DFT results

Compound	Functional	Remark	Result
(ZnO)₀.₆₅₈(In₂O₃)₀.₂₆₂(Al₂O₃)₀.₀₈₁ glass	r2SCAN+rVV10	a learned potential made the glass	density (d) 5.801 g/cm^3; Young's modulus E 101 GPa; mean cation coordination number 4.73; avg. bond length 2.042 Å; formation energy E_f -1.84 eV atom⁻¹
(HfO₂)₀.₇₁₆(TiO₂)₀.₂₃₂(Sc₂O₃)₀.₀₅₃ glass	r2SCAN with HSE06's shift	a learned potential made the glass	computed Tauc band gap 4.32 eV; index of refraction at 633 nm 2.178